Calculated properties

PET-OMat-S (machine-learned potential) run on CuBiS2 (space group Pnma), (100) surface, 15.4 Å film finished: E_surf = 0.3 J m-2
r2SCAN+rVV10 run on NiRu (space group P4/mmm), (110) facet, 7.2 Å thick film (remark: doubtful: it includes the strain energy of another functional's geometry) finished: E_surf = 3.2 J m-2
GGA-PBEsol run on GaAlO3 (space group R-3), (0001) surface, 8.8 Å film finished: E_surf = 1.1 J m-2
r2SCAN+SOC run on PtPb4 (space group P4/nbm), (101) surface, 4.4 Å film (remark: doubtful: it includes the strain energy of another functional's geometry) finished: E_surf = 0.4 J m-2
PET-OMat-S (machine-learned potential) run on AgBr2Cl3LiNa3 (space group Imm2), (100) facet, 4.0 Å thick film finished: E_surf = 0.1 J m-2
PET-OMat-S (machine-learned potential) run on MgPbSSe (space group R3m), (11-20) facet, 4.0 Å thick film finished: E_surf = 0.2 J m-2
GGA-PBEsol run on HfTa2Si6 (space group C222), (001) surface, 13.3 Å film finished: E_surf = 2.6 J m-2
PET-OMat-S (machine-learned potential) run on Fe2Ni3Al5 (space group C2/m), (010) surface, 7.9 Å film finished: E_surf = 1.9 J m-2
GGA-PBEsol run on Ru2Si2Y (space group I4/mmm), (100) facet, 8.3 Å thick film finished: E_surf = 2.5 J m-2
r²SCAN run on AlInO3 (space group R3c), (11-20) facet, 10.4 Å thick film finished: E_surf = 1.5 J m-2
r²SCAN run on ZrPtSi2 (space group Pmn21), (010) surface, 11.5 Å film finished: E_surf = 1.9 J m-2
GGA-PBEsol run on CsRb (space group P2_1/m), (010) facet, 21.0 Å thick film finished: E_surf = 0.1 J m-2
GGA-PBEsol run on Zn3STe2 (space group P3m1), (11-20) surface, 6.2 Å film finished: E_surf = 0.3 J m-2
DFT-LDA run on theta-Al2Cu, (101) facet, 7.6 Å thick film (remark: doubtful: it includes the strain energy of another functional's geometry) finished: E_surf = 1.4 J m-2
optB88-vdW run on Cd2SeTe (space group P3m1), (11-20) facet, 9.1 Å thick film (remark: doubtful: it includes the strain energy of another functional's geometry) finished: E_surf = 0.3 J m-2
EAM (force field) run on CoPt2Ni (space group Pmmm), (110) surface, 4.4 Å film (remark: doubtful) finished: E_surf = 2.4 J m-2